DFT results

| formula | symmetry | system | observed | theory | remark | result |
|---|---|---|---|---|---|---|
| ScYCs2S4 | No. 164 | - | - | HSE06 | - | calculated minimum vertical band gap 3.628 eV; GH 27.75 GPa; E_Hill 69.39 GPa; second-order elastic constant C11 84.39 GPa; second-order elastic constant C12 28.43 GPa; second-order elastic constant C13 24.11 GPa |
| C3H3IN2O3 | No. 11 | - | - | rVV10 | doubtful | hole effective mass (harmonic mean over directions) 2.031 m₀ |
| Ni6PdCo | No. 187 | - | - | PBEsol+DMFT | - | calculated VBM–CBM gap 0.00 eV |
| InSn2AgTe4 | No. 10 | +3% biaxial strain in (100), no Poisson relaxation | - | HSE06 | - | calculated VBM–CBM gap 0.00 eV |
| GaIn2La3 | No. 164 | +1.6% biaxial strain in (11-20), no Poisson relaxation | - | HSE06 | - | calculated VBM–CBM gap 0.00 eV |
| InGaAl3Sb5 | R3m | - | - | HSE06 | - | calculated VBM–CBM gap 0.94 eV |
| PdNiSn2 | P21/m | at 6 GPa | - | PBEsol | - | DOS near EF (about ±0.2 eV) 0.270 states/eV per atom |
| SnEuSeTe | No. 119 | - | - | PBEsol | - | volumetric mass density 6.680 g/cc; average nearest-neighbour interatomic distance 2.998 Å; lattice parameter a 6.196 Å; cell parameter along the c axis 12.36 Å; Eu-site bond length averaged over the 6 nearest neighbours 3.098 Å |
| LuF3 | No. 59 | - | LuF3 (Pnma): density = 8.44 g/cm³ | PBEsol | - | volumetric mass density 8.598 g/cc; average nearest-neighbour interatomic distance 2.276 Å; lattice parameter a 3.602 Å; b-axis length 4.803 Å; cell parameter along the c axis 5.178 Å; Lu-site bond length averaged over the 10 nearest neighbours 2.365 Å |
| In7Pd3 | No. 229 | -1.2% [001] uniaxial strain | - | PBEsol | doubtful | DOS near EF (about ±0.4 eV) 0.285 states/eV per atom |
| PdSi | No. 12 | - | PdSi (MnP type, Pnma): density = 7.62 g/cm³ (X-ray density) | r2SCAN | - | volumetric mass density 7.346 g/cc; average nearest-neighbour interatomic distance 2.439 Å; lattice parameter a 12.43 Å; b-axis length 3.575 Å; cell parameter along the c axis 5.855 Å; interaxial angle β in the conventional cell 110.7 degrees |
| Sc4Pb2BaO9 | No. 166 | - | - | WC | doubtful: it includes the strain energy of another functional's geometry | formation energy per atom -3.06 eV atom⁻¹ |
| In2B2NAs3 | No. 38 | - | - | HSE06 | doubtful: it relaxed to a cell whose proportions differ from the given one's by over 8% | formation energy per atom 0.27 eV atom⁻¹ |
| PtPdCuGa | P4mm | - | - | r2SCAN | - | volumetric mass density 13.02 g/cc; average nearest-neighbour interatomic distance 2.621 Å; lattice parameter a 2.876 Å; cell parameter along the c axis 6.700 Å; Cu-site bond length averaged over the 12 nearest neighbours 2.729 Å |
| PtLa4SeS2 | No. 74 | ordered Imma structure with 46% unlike-atom pairs | - | HSE06 | doubtful: it includes the strain energy of another functional's geometry | ΔE vs. P2/m order 0.527 meV per atom |
| AuScTe2 | No. 166 | - | - | PET-OMat-S (machine-learned potential) | - | formation energy per atom -0.58 eV atom⁻¹ |